| Crystal | Symmetry | System | Functional | CBM effective mass [m_e] |
|---|---|---|---|---|
| Ruddlesden–Popper Sr3Ti2O7 | I4/mmm | -1.6% uniaxial strain along [110] | PBE | 0.61 |